We ran r²SCAN on Mg4ZrPd5 (P4/mmm) and found that its net magnetization is 0.00 μ_B/atom.
When Y₅ScZn₄ (Pmmm, no. 47) is calculated with r²SCAN, the net magnetization is 0.05 μ_B/atom.
We ran r²SCAN+rVV10 on K2Th2PuTe6 (C2/m) and found that its net magnetization is 0.55 μ_B/atom.
When MgCo2V2O8 (Pm) is calculated with r²SCAN+U, the net magnetization is 0.46 μ_B/atom.
When Ra₂FeWO₆ (I4/mmm, no. 139) is calculated with r²SCAN+U, the net magnetization is 0.00 μ_B/atom.
When V₁₂Zn₃Ga (Pmmm, no. 47) is calculated with r²SCAN, the net magnetization is 0.00 μ_B/atom.
We ran r²SCAN+U on inverse spinel CoGa₂O₄ (Imma, no. 74) and found that its net magnetization is 0.00 μ_B/atom.
We ran r²SCAN on La₃CuO₆ (P2/m, no. 10) and found that its net magnetization is 0.00 μ_B/atom.
We ran r²SCAN+U on Sr2GdWO6 (C2/m) and found that its net magnetization is 0.00 μ_B/atom.
When Ba₈MgAg₂ (Cm, no. 8) is calculated with r²SCAN, the net magnetization is 0.02 μ_B/atom.
We ran r²SCAN+U on BiMnWO₆ (Cc, no. 9) and found that its net magnetization is 0.44 μ_B/atom.
When BaCaMnS3 (Pnma) is calculated with r²SCAN, the net magnetization is 0.00 μ_B/atom.
We ran r²SCAN+rVV10 on Cs₂LiGdBr₆ (Fm-3m, no. 225) and found that its net magnetization is 0.70 μ_B/atom.
We ran r²SCAN+rVV10 on RbCr₃Te₅ (C2/m, no. 12) and found that its net magnetization is 0.33 μ_B/atom.
We ran r²SCAN+U on Ni₃Mn₂Sb(PO₄)₆ (P1, no. 1) and found that its net magnetization is 0.36 μ_B/atom.
We ran r²SCAN on VNiGe (P6₃/mmc, no. 194) and found that its net magnetization is 0.00 μ_B/atom.
We ran r²SCAN+U on CaNi₂O₄ (Pbcm, no. 57) and found that its net magnetization is 0.29 μ_B/atom.
We ran r²SCAN on Cr₃FeRh₄ (I4/mmm, no. 139) and found that its net magnetization is 0.00 μ_B/atom.
We ran r²SCAN+U on NaBiCu2O4 (P4/nmm) and found that its net magnetization is 0.00 μ_B/atom.
When KBaFeO₃ (Cmce, no. 64) is calculated with r²SCAN+U, the net magnetization is 0.00 μ_B/atom.
When MgMnInO4 (P4122) is calculated with r²SCAN+U, the net magnetization is 0.00 μ_B/atom.
We ran r²SCAN+rVV10 on RbPu₂SbS₈ (Cm, no. 8) and found that its net magnetization is 0.67 μ_B/atom.
When KZnNpSe₃ (Cmcm, no. 63) is calculated with r²SCAN+rVV10, the net magnetization is 0.67 μ_B/atom.
When Rb7ZrP4 (Pmn21) is calculated with r²SCAN+rVV10, the net magnetization is 0.08 μ_B/atom.